We ran r2SCAN-D4//ωB97X-D3(BJ) on the gas-phase dissociative ionization e⁻ + GeMe3(SiCl3) → GeMe3 + SiCl3⁺ + 2 e⁻ (remark: not checked against measurements) and found that its thermochemical threshold energy at 0 K is 11.10 eV.
When gaseous AsH2(SiH3) (name: (silyl)arsine) is calculated with ωB97X-D3(BJ), the zero-point energy is 1.116 eV, the lowest harmonic wavenumber is 156 cm-1 and the highest harmonic wavenumber is 2267 cm-1.
When an O atom (bonded to 3 In and 1 Ga; 3.91 Å from the defect) at interstitial H (charge -1; as H on metal; nearest metals Zn at 1.7 Å, Zn at 1.8 Å, In at 2.4 Å, In at 3.2 Å and Ga at 3.2 Å) in amorphous InGaZnO_x (In/Ga/Zn molar ratio 4/2/3) is calculated with LAK on r2SCAN geometries (remark: such values missed their lab check; a learned potential made the glass; usually not the lowest form at this charge; includes a lasting rearrangement of the glass; the sign means little, as η is near 1), the quadrupole coupling C_Q of ¹⁷O is -1.47 MHz.
We ran r²SCAN on an O atom (bonded to 2 In and 1 Ga; 2.79 Å from the defect) at an O vacancy (charge +2; the missing O was bonded to 1 In and 3 Zn; nearest metals Zn at 1.8 Å, Zn at 2.7 Å, In at 3.1 Å, Zn at 3.5 Å and Ga at 3.6 Å) in amorphous InGaZnO_x (In/Ga/Zn molar ratio 2/1/2) (remark: such values missed their lab check; a learned potential made the glass; includes a lasting rearrangement of the glass) and found that its quadrupole coupling C_Q of ¹⁷O is 4.77 MHz and its field-gradient asymmetry η is 0.38.
We ran LAK on r2SCAN geometries on an In atom (bonded to 6 O at 2.10 to 2.36 Å) in amorphous InZnO_x (In/Zn = 2/1) (pristine, quenched model 2) (remark: such values missed their lab check, which had only other elements; a learned potential made the glass) and found that its quadrupole coupling C_Q of ¹¹⁵In is 208 MHz.
We ran GGA-PBEsol on wurtzite-type GaN with zinc substituted on 16.7% and tantalum on 8.33% of the cation sites (zero external stress, random alloy modelled by one Ga36Zn8Ta4N48 SQS) (remark: not checked against measurements) and found that its electromechanical coupling kt² is 2.1 %.
We ran detailed balance with unit sticking on optB88-vdW//rev-vdW-DF2 on CH3C(CH2)CH3* on the N-terminated ε-TaN(10-11) surface (remark: the same calculation in rev-vdW-DF2 missed its lab check on binding energies) and found that its log10 of the desorption rate constant in s⁻¹ (200 °C) is -1.7, its log10 of the desorption rate constant in s⁻¹ (300 °C) is 1.7 and its log10 of the desorption rate constant in s⁻¹ (400 °C) is 4.1.
We ran transition-state theory on optB88-vdW//r2SCAN+rVV10 on the reaction tBuCOOH → O2CtBu* + H* (by O-H scission; tBuCOOH = pivalic acid) on bare Ru(0001) (1.01 nm² cell, gas at 10 Pa) (remark: r2SCAN+rVV10 missed its lab check on sticking probabilities) and found that its Arrhenius activation energy of the reaction from the adsorbed state (250 °C) is 0.27 eV, its log10 of the rate constant of the reaction from the adsorbed state in s⁻¹ (250 °C) is 10.3, its log10 of the reverse rate constant in s⁻¹ (250 °C) is 0.2 and its log10 of the reaction probability per collision (250 °C) is 0.0.